Simulation summary

HSE06-D3(BJ)//r²SCAN+rVV10 with a CCSD(T) cluster correction run on OH-terminated SiO₂(101) (α-cristobalite, single silanols, 4.9 OH nm⁻²), etch step (*CH2)Si(CH3)3 + HCl(g) → *CH3 + SiCl(CH3)3(g) (HCl breaking the last Si-C back bond), 1.63 nm² cell (remark: not checked against measurements) finished: energy change on adsorption of the intact reactant (negative if bound) = -0.32 eV, energy of the separated products relative to the separated reactants = -0.77 eV, reaction energy from separated reactants to adsorbed products = -1.42 eV, energy required to desorb the volatile reaction product = 0.65 eV